compound, symmetry, system, theory, remark, result
Br on Te's site in free-standing monolayer 2H-MoTe2, -, -, HSE06, -, highest accessible stable charge state q 1 e; lowest stable charge state -1 e
thermal ALD of CoSi on Co/Si-terminated CoSi(100) using the pulse sequence Co(acac)3/SiH4/H2, -, "doses: 10 Pa for 2 s then 100 Pa for 10 s then 100 Pa for 10 s, with 5 s purges, acac: acetylacetonate", a mean-field microkinetic model on optB88-vdW//rev-vdW-DF2 (worse than guessing on published processes), "this model missed its lab check; the model has no sink for the precursor's carbon, so any that stays limits growth; self-limited growth, off the film's composition, with solid SiC favoured", net Co growth per cycle at 300 °C 0.20 atoms/nm²; net Si growth per cycle at 300 °C 0.41 atoms/nm²
gaseous Rh(MeCp), -, name: (methylcyclopentadienyl)rhodium, binary-encounter-Bethe (BEB) theory on Hartree-Fock orbitals with an ωB97M-V threshold, not checked against measurements; Hartree-Fock's electronic state may differ from DFT's, "σ_ion (total, electron impact, 50 eV) 19.2 Å²; σ_ion (total, electron impact, 70 eV) 20.1 Å²; σ_ion (total, electron impact, 100 eV) 19.6 Å²; σ_ion (total, electron impact, 200 eV) 15.6 Å²; σ_ion (total, electron impact, 500 eV) 9.23 Å²; σ_ion (total, electron impact, 1000 eV) 5.61 Å²"
reaction Ni(acac)* → Ni(CH3C(O)CHC(CH2)O)* + H* on Ni/Si-terminated NiSi(010) (axes b < a < c), -, acac: acetylacetonate, harmonic transition-state theory on RPBE//rev-vdW-DF2, -, "200 °C forward rate constant, log10(k/s⁻¹) 7.2; 300 °C forward rate constant, log10(k/s⁻¹) 8.4; 400 °C forward rate constant, log10(k/s⁻¹) 9.2; log₁₀(k_−1/s⁻¹), reverse step, per site with θ = 1 for each reacting adsorbate, T = 300 °C 3.4"
amorphous InZnO_x (In/Zn = 1/3), -, "O atom (bonded to 3 In and 1 Zn; 3.74 Å from the defect) at an O vacancy holding two H (charge +2; as one H on metal and a hydroxyl; the missing O was bonded to 3 In and 1 Zn; nearest metals Zn at 2.1 Å, In at 2.1 Å, In at 2.2 Å, In at 2.7 Å and Zn at 2.8 Å)", LAK on r2SCAN geometries, such values missed their lab check; a learned potential made the glass, ¹⁷O quadrupole coupling C_Q (eQV_zz/h) -1.46 MHz
amorphous AlN network, -, "reaction Al-N + H2O → Al-OH + H-N of one molecule with one Al-N bond, one scissile bond of 2.04 Å picked for a low-energy TS, attacked Al centre bearing 4 N, departing N bearing 4 Al at 87°, 114° and 116° to the scissile bond", r2SCAN+rVV10, this method missed its lab check on reaction energies; a learned potential made the glass; other bonds change too; the search is unsure in glasses with a metal, "reaction energy ΔE referenced to the isolated molecule and the bare glass, negative if favorable -1.12 eV"
wurtzite Al0.75Sc0.25N containing 8.33 at.% boron relative to total cations, -, "(0001) epitaxial film, biaxial strain of -1%, alloy modelled by one Al32Sc12B4N48 SQS, spatially uniform P reversal passing through hexagonal BN-like layers", r2SCAN+rVV10, -, P_s along c (ΔP/2) 124.5 μC cm⁻²; mean anion displacement relative to the cations 1.135 Å; mean effective charge of an anion over its switching displacement -2.99 e
"Cl-adsorbed Al(110) (θ = 13.3 Cl/nm², initially adsorbate-free surface)", -, in-plane supercell area: 0.90 nm2, r2SCAN+rVV10, "a rebuilt layer, which a real surface needn't reach", "avg. Bader partial charge prior to modification, surface Al binding 1 added Cl -0.07 e; post-modification mean Bader charge of surface Al bound to 1 added Cl 0.37 e; ⟨d(Al–Al)⟩ of the intact back bonds before modification for surface Al bonded to 1 of the added Cl atoms 2.786 Å; average length of the unbroken Al–Al back bonds after surface modification, for surface Al atoms with 1 added Cl attached 2.773 Å"
gas-phase reaction SnMe3(O2CH) → SnHMe3 + CO2, -, -, PBE0-D3(BJ), not checked against measurements, enthalpy of reaction at 298 K 50.8 kJ/mol; ΔS_rxn at 298 K and 1 bar 133 J/(mol K)
clean CoSi2(111) surface with Si–Co–Si trilayer termination, -, "S atom (bonded to 2 O, and to Co of the surface) of intact adsorbed SO2, surface coverage 0.91 nm⁻²", r2SCAN+rVV10, -, bonded S–O distance 1.63 Å; S–Co(surf) bond length 2.15 Å; Δz above the uppermost heavy atom of the adsorbate-free surface 1.5 Å
Al(CH3CH(CH2)CH3)3 adsorbed on Al/Ni-terminated NiAl(110) precovered with 3.0 (Cp) per nm², -, periodic surface cell of 1.64 square nanometres, r2SCAN+rVV10//rev-vdW-DF2, the same calculation in rev-vdW-DF2 missed its lab check on clean surfaces; it may split as it lands; an adsorbed state may be short-lived; it binds differently on the clean surface, ΔΔE_ads vs. clean surface (positive = weaker binding) 0.23 eV
alpha-Al2O3, R-3c, "vacancy of O, charge -2, atom: Al with 3 O at 1.97 to 2.16 Å and 2 Al at 2.48 Å, 1.1 Å from the defect", PBEsol ΔSCF on r2SCAN geometries, "such values missed their lab check, which had only other elements", ΔBE(Al 2p) vs. defect-free bulk -2.81 eV